Simulation summary

## PdBaO3 (No. 12)
HSE06 results
computed band-gap energy: 3.21 eV

## V2TaSn (Cmcm)
PBEsol results
average volume per atom: 15.9 Å³/atom

## Zn2GeO4 (I-42d)
HSE06 results
computed band-gap energy: 3.89 eV
lab value: Zn2GeO4 (R-3): band gap = 4.9 eV (300 K)

## YSc2InN (P4/mmm)
r2SCAN results
average volume per atom: 19.3 Å³/atom